Computed values

trigonal Hf<sub>2</sub>SnS<sub>2</sub>Se<sub>4</sub> (space group P3m1), -2% [11-20] uniaxial strain | r2SCAN+D3(BJ) | mean lateral strain ε<sub>lat</sub> 0.409 %
orthorhombic W<sub>3</sub>VCN (space group Imm2), (010)-plane biaxial strain: +1.5% | PET-MAD-S 1.6 (machine-learned potential) | cell volume per atom 12.1 Å³ per atom
monoclinic MgZn<sub>2</sub>SSe<sub>2</sub> (space group Cm) | GGA-PBEsol | transverse wave speed c<sub>T</sub> in a polycrystalline solid 2.368 km/s | θ<sub>D</sub>^el 280.3 K
rhombohedral InGa<sub>3</sub>PAs<sub>3</sub> (space group R3m) | GAM | cell volume per atom 25.2 Å³ per atom
tetragonal Ga<sub>4</sub>BSb<sub>5</sub> (space group I-4) | GGA-PBEsol (remark: doubtful) | electron effective mass 0.03 m_e
tetragonal CaSnS<sub>2</sub> (space group P4/mmm) | PET-OMAD-S (machine-learned potential) (remark: without LO-TO splitting) | highest-frequency Γ mode without LO–TO splitting 216 cm-1
rhombohedral Al<sub>5</sub>P<sub>3</sub>AsSb (space group R3m) | PET-OMat-S (machine-learned potential) | formation enthalpy -0.45 eV atom⁻¹
tetragonal CsRbH<sub>2</sub>Br<sub>4</sub> (space group I422) | LAK | cell volume per atom 32.3 Å³ per atom
orthorhombic Nb<sub>5</sub>Al<sub>3</sub> (space group Cmmm) | HISS | cell volume per atom 17.0 Å³ per atom
rhombohedral ordered Ba<sub>0.5</sub>Ca<sub>0.5</sub> (space group R-3m) | GGA-PBEsol | formation enthalpy 0.04 eV atom⁻¹
rhombohedral LuCuO<sub>2</sub> (space group R-3m), (10-10)-plane biaxial strain: -1% | r²SCAN (remark: without LO-TO splitting) | highest-frequency Γ mode without LO–TO splitting 708 cm-1
monoclinic CaSnCl<sub>4</sub> (space group C2/m) | r2SCAN+rVV10 | lattice constant a 13.47 Å | lattice parameter b 4.129 Å | cell length c 7.261 Å | volumetric mass density 2.913 g cm⁻³ | average nearest-neighbor distance 2.758 Å | average nearest-neighbor distance around Sn (CN = 6) 2.848 Å